4H-carborundum, palladium substituting for silicon (PdSi), Si(h) site, total magnetization 3 μ_B (q = -1) and 2 μ_B (q = -2) / HSE06 (remark: such values missed their lab check) / emission width at 0 K (hole capture at charge -2): 0.34 eV
monoclinic hafnium dioxide (P21/c, no. 14), fluorine–fluorine complex (F_O–F_i), charge 0, on the O site with 3 Hf at 2.04 to 2.14 Å, atom: Hf with 6 O at 2.04 to 2.29 Å and 2 F at 2.27 to 2.47 Å, 2.3 Å from the defect / PBEsol ΔSCF on r2SCAN geometries (remark: such values missed their lab check, which had only other elements; the frozen core may make Hf's shifts 10 to 20% too large) / core-level Hf 4f binding-energy shift (relative to the perfect crystal): 0.54 eV